DFT results

With rVV10, we obtain for Ge2Sc2Te5 (P-3m1, #164) (biaxially strained by +1.2% in the (0001) plane) a perpendicular strain ε⊥ along the (0001) normal of -0.893 %.
Calculations on Zn3SeTe2 (P3m1, #156) (biaxially strained by +1% in the (0001) plane) with r2SCAN yield a perpendicular strain ε⊥ along the (0001) normal of -0.530 %.
With PBEsol, we obtain for Sc4AlN5 (R-3m, #166) (biaxially strained by +2.4% in the (0001) plane) a perpendicular strain ε⊥ along the (0001) normal of -1.004 %.
With PBE, we obtain for wurtzite gallium mononitride (biaxially strained by -1% in the (0001) plane) a perpendicular strain ε⊥ along the (0001) normal of 0.452 %.